DFT results

formula; symmetry; system; theory; remark; calculated band gap [eV]
C₂H₇ClN₄O₅; P2₁/c; at 6 GPa; HSE06+D3(BJ); -; 6.45
C₁₂H₁₄N₄O₆Hg; P1̄; -; GW (G0W0@HSE06); -; 5.19
CsSbN₂; Fd3̄m; -; DFT-HSE06; doubtful: two programs disagree under PBEsol; 1.37
InGa4PAs4; R3m; at 2 GPa; PBEsol+D3(BJ); -; 0.31
ordered Ge₀.₅Si₃.₅C; R3m; -1.5% biaxial strain in the (11-20) plane; vdW-DF3-opt2; -; 0.00
LiMgLa₂Ru₂Si₄; C222; -; DFT-HSE06; -; 0.00
PbHg2S3; Cc; -; DFT-r2SCAN; -; 1.23
Ti8MnWCo2; C2/m; +4.5% shear strain between [100] and [010]; r2SCAN+SOC; -; 0.00